DFT results

According to r2SCAN+rVV10, a surface Si atom (bonded to 3 Si, and to Cl of the adsorbate; 0.3 Å below the adsorbate-free surface's top heavy atom; one of 4 alike) beside reacted SnCl4 (split into Cl2Sn (on Si) and 2 × Cl (on Si)) on clean (100) surface of silicon with p(2×2) ordering of buckled dimers (θ = 0.85 nm⁻²) (remark: other products may be lower) has a shortest Si–Si bond length of 2.35 Å, a longest Si–Si bond length of 2.41 Å and a Si–Cl bond length to the adsorbate of 2.09 Å.